formula, symmetry, theory, wavelength (dip in reflectance) [nm], reflectance (dip in reflectance) [%]
tetragonal RhPd2Al3, P4/mmm, r2SCAN meta-GGA, 450, 26
rhombohedral AuSn2S, R-3m, r2SCAN meta-GGA, 560, 63
orthorhombic MgZr4In, Cmmm, r2SCAN meta-GGA, 400, 48
cubic AgPd5Se8, F-43m, r2SCAN meta-GGA, 500, 48
orthorhombic YPtZn2Al, Imm2, r2SCAN meta-GGA, 480, 48
tetragonal CaYNiO4, I4mm, r²SCAN+U, 530, 8
trigonal HfTi3C2S2, P3m1, r2SCAN meta-GGA, 420, 32
V2WFe, Pmma, r2SCAN meta-GGA, 410, 55
Sr2MgCu2, P4/mbm, r2SCAN meta-GGA, 410, 48
tetragonal Sr2Cu3ZnSb4, P-4m2, r2SCAN meta-GGA, 680, 38
hexagonal LaZnGe, P-6m2, r2SCAN meta-GGA, 580, 37
Ba3GaO, Pm-3m, r²SCAN+rVV10, 420, 29